First-principles data

[PET-OMAD-S (machine-learned potential)] WMo3Te4SSe3 (Pm) (remark: doubtful: it includes the strain energy of another functional's geometry): energy of mixing from WMo3S5Se3 and WMo3Te5Se3 in the Pm structure = 4.849 meV/atom